First-principles data

[DFT-r2SCAN] (211)-oriented tetragonal Cd₂SnSiP₄ surface [I4̄, No. 82]: γ_surf = 0.81 J/m²
[DFT-r2SCAN] Mo4Cr4Mn4Si23 [C2], (26-1) surface, no spin (remark: may be polar): γ_surf = 2.05 J/m²
[DFT-r2SCAN] (120)-oriented orthorhombic Na₃CrO₄ surface [Pmn2₁, No. 31]: γ_surf = 0.43 J/m²
[DFT-PBEsol] (101̄3)-oriented hexagonal VNi₂Be surface [P6₃/mmc, No. 194], no spin: γ_surf = 2.61 J/m²
[DFT-r2SCAN] (110)-oriented cubic NaTi₄S₈ surface [F4̄3m, No. 216]: γ_surf = 0.33 J/m²
[DFT-r2SCAN] (112)-oriented orthorhombic ZrIrGa₂ surface [Cmcm, No. 63]: γ_surf = 1.54 J/m²
[r²SCAN+rVV10] (100)-oriented monoclinic PaOI₃ surface [C2/m, No. 12]: γ_surf = 0.14 J/m²
[DFT-r2SCAN] (123̄2)-oriented rhombohedral YSc₃C₃ surface [R3c, No. 161] (remark: may be polar): γ_surf = 1.78 J/m²
[r²SCAN+rVV10] InCl [P4/nmm], (102) surface: γ_surf = 0.23 J/m²
[r²SCAN+rVV10] tetragonal (CO₂)(SO₂F₂) [P4₂cm, No. 101], (110)-oriented surface: γ_surf = 0.11 J/m²
[DFT-r2SCAN] (110)-oriented orthorhombic Ti₂NiPd₅ surface [Cmcm, No. 63], no spin: γ_surf = 1.99 J/m²
[DFT-r2SCAN] (101̄0)-oriented Hf₂AlC MAX phase surface [P6₃/mmc, No. 194]: γ_surf = 1.97 J/m²
[DFT-r2SCAN] LiFe2Ir4Ga [I41/amd], (110) surface: γ_surf = 2.36 J/m²
[DFT-r2SCAN] Ta2BC [Cmcm], (101) surface: γ_surf = 2.28 J/m²
[DFT-PBEsol] (101̄2)-oriented trigonal Hf₃TaWSi₃N surface [P3̄1m, No. 162]: γ_surf = 2.62 J/m²
[DFT-r2SCAN] (301)-oriented tetragonal AcGe₃ surface [I4/mmm, No. 139]: γ_surf = 0.76 J/m²